Simulation summary

r2SCAN meta-GGA predicts that ZnCaGeO4 (I-4, no. 82) has an optical dielectric constant of 3.30, a wavenumber of the lowest optical phonon at the Γ point of 150 cm^-1, a highest phonon frequency at Γ with the non-analytical term correction of 808 cm^-1 and an average frequency ω_avg of the polar lattice vibrations of 179 cm^-1.
r2SCAN meta-GGA predicts that cubic perovskite RbMgF3 (Pm-3m) has an optical dielectric constant of 2.14, a wavenumber of the lowest optical phonon at the Γ point of 155 cm^-1, a highest phonon frequency at Γ with the non-analytical term correction of 507 cm^-1 and an average frequency ω_avg of the polar lattice vibrations of 219 cm^-1.
r2SCAN meta-GGA gives Ca2Rb2Si3O9 (Pc, no. 7) an optical dielectric constant of 2.49, a wavenumber of the lowest optical phonon at the Γ point of 43 cm^-1, a highest phonon frequency at Γ with the non-analytical term correction of 1089 cm^-1 and an average frequency ω_avg of the polar lattice vibrations of 93 cm^-1.
r2SCAN meta-GGA predicts that AcKO2 (P63/mmc, no. 194) has an optical dielectric constant of 3.36, a min. optical phonon freq. of 25 cm^-1, a highest phonon frequency at Γ with the non-analytical term correction of 460 cm^-1 and an in-phase vibration frequency of K and its periodic replicas of 118 cm^-1.
r2SCAN meta-GGA gives ZrCu2Ba2S5 (C2/m, no. 12) an optical dielectric constant of 7.94.
HSE06 hybrid DFT predicts that KIn(CO3)2 (R-3) has an optical dielectric constant of 2.51, a wavenumber of the lowest optical phonon at the Γ point of 107 cm^-1 and a highest phonon frequency at Γ with the non-analytical term correction of 1607 cm^-1.
r2SCAN meta-GGA predicts that BaCs2F4 (I-42d, no. 122) has an optical dielectric constant of 2.45, a min. optical phonon freq. of 43 cm^-1 and a highest phonon frequency of 302 cm^-1.
HSE06 hybrid DFT gives TiNa2O3 (Imm2, no. 44) an optical dielectric constant of 3.14, a wavenumber of the lowest optical phonon at the Γ point of 184 cm^-1 and a highest phonon frequency at Γ with the non-analytical term correction of 917 cm^-1.
r2SCAN meta-GGA predicts that ordered TlI1.5Br0.5 (I4mm, no. 107) has an optical dielectric constant of 5.68, a wavenumber of the lowest optical phonon at the Γ point of 17 cm^-1 and a highest phonon frequency at Γ with the non-analytical term correction of 168 cm^-1.
r2SCAN meta-GGA predicts that LuLiTe2 (R-3m, no. 166) has an optical dielectric constant of 7.54.
r2SCAN meta-GGA gives zirconium trichloride (ZrCl3) (C2/m, no. 12) an optical dielectric constant of 4.27.
r2SCAN meta-GGA gives K2TeSe2 (Cmc21, no. 36) an optical dielectric constant of 7.66.
r2SCAN meta-GGA predicts that lithium scandate (LiScO2) (I41/amd, no. 141) has an optical dielectric constant of 3.94, a min. optical phonon freq. of 149 cm^-1, a highest phonon frequency at Γ with the non-analytical term correction of 763 cm^-1, a maximum principal refractive index n_max of 1.99 and a largest principal Born effective charge of Sc of 3.96 e.
r2SCAN meta-GGA predicts that Mg2KF5 (P-62m, no. 189) has an optical dielectric constant of 1.89, a min. optical phonon freq. of 89 cm^-1, a highest phonon frequency at Γ with the non-analytical term correction of 651 cm^-1 and an inverse effective dielectric constant (1/ε∞ − 1/ε_0) of 0.374.
r2SCAN meta-GGA predicts that PbAg2Br4 (C2/m, no. 12) has an optical dielectric constant of 5.11, a min. optical phonon freq. of 23 cm^-1, a highest phonon frequency at Γ with the non-analytical term correction of 146 cm^-1 and an in-phase vibration frequency of Ag and its periodic replicas of 68 cm^-1.
r2SCAN meta-GGA predicts that LiAl2Se3I (Cm) has an optical dielectric constant of 4.59.